AlAsGaP (No. 24) by PET-MAD-S 1.6+D3(BJ) (machine-learned potential) -> energy relative to the composition-weighted average of Al2PAs and Ga2PAs in their P-4m2 forms 1.633 meV per atom